Simulation summary

r2SCAN ΔSCF on HSE06 geometries gives a Si atom (bonded to 4 Si at 2.34 to 2.39 Å; 0.9 Å into the Si from the interface) in a stack of (110)Si/SiO2 structure (remark: atoms' shifts narrowly missed their lab check; one small model of the interface; the frozen core made Si's shifts 12% too large in test molecules) a Si 2p chemical shift from the average binding energy in the bulk-like region of the elemental Si of -0.20 eV.